| Crystal | Space group | Method | E_form [eV/atom] |
|---|---|---|---|
| cubic ZnCu2O4 | #227 | HSE06 | -0.72 |
| orthorhombic Sn3In2RuNb | #69 | r2SCAN | -0.08 |